## MoPt2Ag (P4/mmm)
r2SCAN results
plasma energy ħω_p: 5.91 eV
Fermi velocity vF (rms): 6.05 ×10⁵ m/s
ρλ: 9.41 ×10⁻¹⁶ Ω m²
min. plasma freq.: 5.50 eV
plasma frequency along the direction where it is highest: 6.10 eV
figure of merit ρλ along the optimal transport axis: 8.93 ×10⁻¹⁶ Ω m²

## LiSrGaP₂ (C2/m, no. 12)
r2SCAN results
shortest Ga–P distance: 2.38 Å
shortest Li–P distance: 2.44 Å
shortest Sr–P distance: 3.01 Å

## La₂Ru₃Si (R3̄m, no. 166)
r2SCAN results
reflectivity at 450 nm: 50 %
reflectivity at 550 nm: 56 %
reflectivity at 633 nm: 61 %
reflectivity at 650 nm: 63 %

## BiFeO₄ (I4₁md, no. 109)
r2SCAN+U results
average Bi Bader charge: 2.64 e
average Fe Bader charge: 1.98 e
average O Bader charge: -1.16 e

## LiNpSbS4 (Imma)
r2SCAN+rVV10 results
hole effective mass along c: 0.43 m₀
hole effective mass along the b axis: 0.60 m₀
m*h,a: 1.1 m₀

## Cu₂MgSiSeS₃ (Cm, no. 8)
r2SCAN + SOC results
valence-band spin splitting: 1 meV
valence-band spin-splitting coefficient α: 0.06 eV Å
conduction band spin-splitting energy: 0.00 meV
k-linear conduction-band spin-splitting coefficient: 0.06 eV Å

## Ca₃Y₂TaN₆ (C2/m, no. 12)
r2SCAN results
C11: 297 GPa
C12: 88.1 GPa
C13: 76.7 GPa
C22: 294 GPa
C23: 74.8 GPa
C33: 275 GPa

## vanadium triiodide (C2/c, no. 15)
r2SCAN+U+rVV10 shifted to the HSE06 gap results
589 nm refractive index along an indicatrix axis inclined at 24° to a: 2.50
refractive index nb at 589 nm: 2.66
refractive index at 589 nm at 25° to the c axis: 2.87